Simulation summary

Au1 Cd2 Pd1 [Fmmm, orthorhombic] | r2SCAN | mean nearest-neighbour (NN) distance of cadmium for a coordination number of 12 2.944 angstrom
V3Pd6Zn2Cd [Cmmm] | r2SCAN | mean nearest-neighbour (NN) distance of cadmium for a coordination number of 12 2.782 angstrom
Cd2 Mg1 Pd3 Zn2 [Immm, orthorhombic] | r2SCAN | mean nearest-neighbour (NN) distance of cadmium for a coordination number of 12 2.836 angstrom
Cd2 Pd6 V3 Zn1 [Cmmm, orthorhombic] | r2SCAN (remark: doubtful: the cells may be in different spin or electronic states, so their differences needn't come from the stated change) | mean nearest-neighbour (NN) distance of cadmium for a coordination number of 12 2.839 angstrom